Sc₄Sb₃ (3 2 1) (I4̄3d)
functional: r2SCAN+rVV10
surface energy: 1.19 J/m2

hcp zinc metal
functional: DFT (r2SCAN)
density: 7.57 g/cm³
cohesive energy: 1.47 eV/atom
states at Fermi level: 0.183 per eV per atom
expt.: density = 7.13 g/cm³ (distorted hcp), cohesive energy = 1.35 eV per atom (298 K)

Ti2TcOs (Fm-3m)
functional: DFT (r2SCAN)
density: 10.86 g/cm³
energy above competing phases: -14 meV/atom
cohesive energy: 6.64 eV/atom
states at Fermi level: 0.77 per eV per atom

2H-molybdenum(IV) selenide
functional: rev-vdW-DF2
net magnetic moment: 0.00 μB/atom